Simulation summary

| formula | system | functional | remark | piezoelectric constant e33 [C/m²] | piezoelectric constant e31 [C/m²] | piezoelectric constant e15 [C/m²] | piezoelectric constant e31,f of a clamped film [C/m²] |
|---|---|---|---|---|---|---|---|
| Gd-substituted wurtzite AlN (16.7% cation-site substitution) | (0001) layer biaxially strained by -2%, one quasi-random Al40Gd8N48 structure, one polar domain | DFT-r2SCAN | not checked against measurements | 1.14 | -0.73 | -0.55 | -1.14 |